crystal	system	functional	remark	QCC C_Q for In-115 [MHz]
non-crystalline InGaZnO4	In atom (bonded to 5 O; 3.67 Å from the defect) at an O vacancy (charge +2; the missing O was bonded to 1 In, 1 Ga and 1 Zn; nearest metals Ga at 2.3 Å, In at 2.5 Å, Zn at 2.7 Å, Ga at 2.7 Å and Ga at 3.2 Å)	LAK on r2SCAN geometries	such values missed their lab check, which had only other elements; a learned potential made the glass	-119